Calculated properties

As₅P₃ [No. 156] / r²SCAN (remark: doubtful: it includes the strain energy of another functional's geometry) / energy of mixing from P and As in the P-3m1 structure: 37.61 meV/atom